Crystal  Case  Method  Remark  log10 of the reactive sticking coefficient at 300 °C, neglecting site blocking by the layer
the reaction N2H4* → 2 NH2* on Ru(0001) precovered with 1.3 chd per nm²  1.59 nm² cell, chd: 1,3-cyclohexadiene  harmonic transition-state theory on r²SCAN+rVV10//rev-vdW-DF2  the same calculation in rev-vdW-DF2 missed its lab check on clean surfaces' barriers; the search may have missed a lower arrangement of the layer; any barrier to entering the layer is left out  0.0